Computed values

Ga4AlP5 (Imm2), -1.5% biaxial strain in the (010) plane; PBE; electron effective mass m* 0.38 m₀